First-principles data

r2SCAN ΔSCF on r2SCAN+rVV10 geometries gives a Cl atom (bonded to Mo; Cl-Mo 2.54 Å) of intact adsorbed MoO2Cl2 on AlN(10-10), with one NH2 on each top Al and one H on each top N (coverage 1.08 per nm²) (remark: its lab check passed, but had no case like this) an EB(Cl 2p3/2) (adsorbate-free surface E_vac = 0, calibrated to one experimental line) of 202.04 eV. r2SCAN ΔSCF on r2SCAN+rVV10 geometries predicts that a Cl atom (bonded to In) of intact adsorbed InCl3 on bare Ir(111) surface (surface coverage 0.98 nm⁻²) (remark: its lab check passed, but had no case like this; at best metastable, as a reacted form is lower; a charge-transfer final state, so the main line may lie higher) has a Cl 2p3/2 binding energy (referenced to the Fermi level, calibrated to one measured line) of 197.77 eV.